* ordered InSb0.25P0.75 (P-43m, cubic): PBEsol K0 58 GPa
* ordered Ga0.75Al0.25P0.25As0.75 (R3m, rhombohedral), under biaxial strain of +2.4% in the (11-20) plane, other dimensions fixed: HSE06 mean nearest-neighbour (NN) spacing 2.455 angstrom, minimum distance from Ga to its nearest neighbors 2.413 angstrom, first-shell Ga bond distance (max.) 2.513 angstrom
* Y3PSe2 (P-3m1, trigonal): HSE06 (remark: doubtful: it includes the strain energy of another functional's geometry) formation enthalpy -2.01 eV/atom
* BaCa4Cd (P4/mmm, tetragonal): LDA N(E) within ~0.2 eV of EF 1.140 states/eV per atom